Task: estimate the result of a mean-field microkinetic model on rev-vdW-DF2 (worse than guessing on published processes) for thermal ALD of iridium on Ir(100) from (ethylcyclopentadienyl)(1,3-cyclohexadiene)iridium(I) with consecutive O<sub>2</sub> and H<sub>2</sub> pulses (doses: 10 Pa for 2 s then 100 Pa for 10 s then 100 Pa for 10 s, with 5 s purges, chd: 1,3-cyclohexadiene) (remark: this model missed its lab check; the model has no sink for the precursor's carbon, so any that stays limits growth; the precursor may go on decomposing, so the real window may end far lower; the film may be impure; by-products leave only because the model's crowding weakens their binding).
Answer: ALD window start temperature (temperature scan 50 to 400 °C) 50 °C

Q: What does a mean-field microkinetic model on rev-vdW-DF2 (worse than guessing on published processes) give for the three-step CpNi(allyl)/NH<sub>3</sub>/H<sub>2</sub> thermal ALD process for Ni on a Ni(111) surface (doses: 10 Pa for 2 s then 100 Pa for 10 s then 100 Pa for 10 s, with 5 s purges) (remark: this model missed its lab check; the model has no sink for the precursor's carbon, so any that stays limits growth; the precursor may go on decomposing, so the real window may end far lower; the film may be impure)?
A: The ALD window start temperature (temperature scan 50 to 400 °C) is 275 °C.

Q: What does a mean-field microkinetic model on optB88-vdW//rev-vdW-DF2 (worse than guessing on published processes) give for thermal ALD of Pt on Pt(111) from Pt(MeCp)(CH3)3, then CH3CH2I, then H2 (doses: 10 Pa for 2 s then 100 Pa for 10 s then 100 Pa for 10 s, with 5 s purges) (remark: this model missed its lab check; the model has no sink for the precursor's carbon, so any that stays limits growth)?
A: The ALD window start temperature (temperature scan 50 to 400 °C) is 125 °C.

Q: What does a mean-field microkinetic model on rev-vdW-DF2 (worse than guessing on published processes) give for thermal ALD of Cu on Cu(111) from Cu(acac)2, then N2H4 (doses: 10 Pa for 2 s then 100 Pa for 10 s, with 5 s purges, acac: acetylacetonate) (remark: this model missed its lab check; the precursor already loosens a ligand as it lands; the model has no sink for the precursor's carbon, so any that stays limits growth; the precursor may go on decomposing, so the real window may end far lower; the film may be impure; the window has gaps; near this end, deposition starts late, within 200 more cycles)?
A: The ALD window start temperature (temperature scan 50 to 400 °C) is 125 °C.